When monoclinic hafnium zirconium titanium silicide Hf2ZrTiSi4 (Pm, no. 6) (+1.5% biaxial strain in the (001) plane) is calculated with DFT (r2SCAN), the mean atomic volume is 17 Å^3/atom.

We ran PET-OMAD-S (machine-learned potential) on tetragonal Mg-Ag compound Mg3Ag13 (P4mm, no. 99) (-3% biaxial strain in the (001) plane) and found that its mean atomic volume is 16 Å^3/atom.